Calculated properties

Calculations on the (101) surface of Rb2OsO4 (I-42m) (10.2 Å film) with HSE06 yield a γ_surf of 0.1 J/m^2.
With PET-OMAD-S (machine-learned potential), we obtain for Mo3WP6As2 (Cm, no. 8) a bulk elastic modulus of 172 GPa.
With r2SCAN+D3(BJ), we obtain for the (110) surface of Bi2Ti2O7 (C2/m) (5.6 Å film) a γ_surf of 0.9 J/m^2.
Calculations on the (10-10) facet of scandium iron indium germanide Sc3FeIn3Ge2 (P-62m, no. 189) (12.2 Å film) with PET-OMat-S (machine-learned potential) yield a γ_surf of 0.9 J/m^2.
With HSE06, we obtain for the (100) facet of intermetallic LaIr2Al2 (P4/nmm, no. 129) (10.7 Å film) (remark: doubtful) a density of electronic states g(E) within roughly 0.2 eV on either side of the Fermi level of 0.475 states/eV per atom.
Calculations on the barium tantalum niobium oxide Ba5Ta3NbO15 (P3m1, no. 156) with PBEsol yield a reciprocal of the direction-averaged inverse hole effective mass of 1.469 m_0 and a ΔH_mix relative to Ba5Ta4O15 (P-3m1) and Ba5Nb4O15 (P-3m1) of -4.027 meV per atom.
With PET-OMat-S (machine-learned potential), we obtain for the (11-20) surface of Co2NiAl3 (P3m1) (6.7 Å film) a γ_surf of 1.5 J/m^2.
Calculations on the (100) surface of Ba2Sr6Ca (C2/m) (12.5 Å film) with LDA (remark: doubtful: it includes the strain energy of another functional's geometry) yield a γ_surf of 0.6 J/m^2.
With r2SCANh, we obtain for neutral V(O) (next to 1 Bi, 1 In and 1 Ir) in iridium indium bismuth oxide IrIn2BiO8 (Cmmm, no. 65) (24-atom cell) (remark: not the ground state) a calculated HOMO-LUMO gap of 1.010 eV, a net spin magnetization integrated over the cell of 4 μB and a maximum local spin moment of 0.980 μB.
With HSE06, we obtain for HfZn2SiO6 (R3, no. 146) a crystallographic density Dx of 7.255 g cm⁻³, a ⟨dNN⟩ of 1.861 Å, a lattice constant a of 5.054 Å, a unit-cell edge length c of 13.45 Å, an avg. distance from Hf to its 6 NNs of 2.071 Å and an avg. distance from Si to its 6 NNs of 1.802 Å.
With optB88-vdW, we obtain for Nb2Ti2C3N (R-3m, no. 166) a density of electronic states g(E) within roughly 0.2 eV on either side of the Fermi level of 0.347 states/eV per atom.
With r2SCAN+rVV10+SOC, we obtain for the indium gallium sulfide InGaS3 (P6_1, no. 169) an enthalpy of formation of -0.9 eV per atom.